Calculated properties

Task: estimate the HSE06 result for Pt7Sb in Fm-3m.
Answer: lowest optical phonon at the zone centre (negative if imaginary) 22.57 cm⁻¹

Q: What does HSE06 give for HfSi2 in Cmcm (on the lattice of NbSi2)?
A: The lowest optical phonon at the zone centre (negative if imaginary) is 133.7 cm⁻¹.

Task: estimate the PET-OMat-S (machine-learned potential) result for ordered MgScMo0.5W0.5O4 in C2/m (ε_[010] = -0.75%, uniaxial) (remark: not the ground state; doubtful: it relaxed to a cell whose proportions differ from the given one's by over 8%).
Answer: lowest optical phonon at the zone centre (negative if imaginary) 105.2 cm⁻¹

Q: What does SevenNet-0 (machine-learned potential) give for TaNiSi in C2/m?
A: The lowest optical phonon at the zone centre (negative if imaginary) is 81.42 cm⁻¹.

Q: What does r2SCAN give for GaIn2Na3O6 in P-31m (ε_[0001] = -1%, uniaxial)?
A: The lowest optical phonon at the zone centre (negative if imaginary) is 90.76 cm⁻¹, the mean electronic relative permittivity is 3.469, the long-wavelength refractive index (mean over directions) is 1.862 and the birefringence (extraordinary less ordinary index) is -0.200.

Q: What does HSE06 give for ScAgTe2 in P-421m?
A: The lowest optical phonon at the zone centre (negative if imaginary) is 42.86 cm⁻¹.

Task: estimate the PBEsol result for Zn2AsBr in P-4m2.
Answer: lowest optical phonon at the zone centre (negative if imaginary) 54.65 cm⁻¹

Task: estimate the HSE06 result for MnAgO2 in C2/m (remark: not the ground state).
Answer: lowest optical phonon at the zone centre (negative if imaginary) 82.31 cm⁻¹

Task: estimate the SevenNet-l3i5 (machine-learned potential) result for open-framework Si (Si24) (ε_[010] = +0.8%, uniaxial).
Answer: lowest optical phonon at the zone centre (negative if imaginary) 58.24 cm⁻¹

Task: estimate the PBEsol result for Ag2CO3 in P21/m.
Answer: lowest optical phonon at the zone centre (negative if imaginary) 17.25 cm⁻¹

Task: estimate the PET-OMat-S (machine-learned potential) result for Sn4CuCo in P4/mmm.
Answer: lowest optical phonon at the zone centre (negative if imaginary) 45.79 cm⁻¹

Q: What does EAM (force field) give for B19 AuTi martensite (ε_biax = -3% in the (100) plane, all other strains zero)?
A: The lowest optical phonon at the zone centre (negative if imaginary) is 57.68 cm⁻¹.

Q: What does r2SCAN+D3(BJ) give for Bi2STeCl2 in P3m1?
A: The lowest optical phonon at the zone centre (negative if imaginary) is 20.13 cm⁻¹.

Q: What does HSE06 give for Heusler VGaFe2 (ε_biax = -2.25% in the (001) plane, all other strains zero)?
A: The lowest optical phonon at the zone centre (negative if imaginary) is 242.4 cm⁻¹.

Q: What does MACE-MPA-0 (machine-learned potential) give for Sc2PC in R-3m?
A: The lowest optical phonon at the zone centre (negative if imaginary) is 201.2 cm⁻¹.

Task: estimate the PBEsol result for Cu2GeSTeSe in P21 (lattice parameters set to Cu2SnSTeSe values).
Answer: lowest optical phonon at the zone centre (negative if imaginary) 49.51 cm⁻¹

Q: What does HSE06 give for ordered Ga0.25Al0.75P0.75Sb0.25 in Cm (at a pressure of 2 GPa)?
A: The lowest optical phonon at the zone centre (negative if imaginary) is 62.82 cm⁻¹.

Task: estimate the PBEsol result for ordered Al0.5Ga1.5Se3 in P1 (lattice parameters set to AlGa3S6 values).
Answer: lowest optical phonon at the zone centre (negative if imaginary) 47.59 cm⁻¹

Task: estimate the PET-OMat-S (machine-learned potential) result for BeZn4Se3Te2 in Imm2.
Answer: lowest optical phonon at the zone centre (negative if imaginary) 45.34 cm⁻¹, mean lattice thermal conductivity at 300 K 8.457 W/(m K) and mean lattice thermal conductivity at 300 K with a single isotope of each element 8.778 W/(m K)

Q: What does LDA give for inverse perovskite InTi3N (uniaxially strained by +4.5% along [001], zero transverse strain)?
A: The lowest optical phonon at the zone centre (negative if imaginary) is 161.4 cm⁻¹.

Task: estimate the PBEsol result for KRbNa2Se2 in P4mm.
Answer: lowest optical phonon at the zone centre (negative if imaginary) 66.81 cm⁻¹, mean electronic relative permittivity 3.994, mean lattice thermal conductivity at 300 K 1.187 W/(m K), lattice thermal conductivity across the c axis at 300 K 1.324 W/(m K), lattice thermal conductivity along the c axis at 300 K 0.913 W/(m K) and mean lattice thermal conductivity at 300 K with a single isotope of each element 1.192 W/(m K)

Q: What does MACE-MPA-0 (machine-learned potential) give for tetragonal BiOBr in P4/nmm (remark: doubtful: it relaxed to a cell whose proportions differ from the given one's by over 8%)?
A: The lowest optical phonon at the zone centre (negative if imaginary) is 41.77 cm⁻¹.

Q: What does PBEsol give for LaNa2CsI6 in R3?
A: The lowest optical phonon at the zone centre (negative if imaginary) is 24.71 cm⁻¹, the mean electronic relative permittivity is 3.576, the long-wavelength refractive index (mean over directions) is 1.891 and the birefringence (extraordinary less ordinary index) is 0.004.

Task: estimate the r2SCAN result for TiRhNiCu in Pmmm.
Answer: lowest optical phonon at the zone centre (negative if imaginary) 165.2 cm⁻¹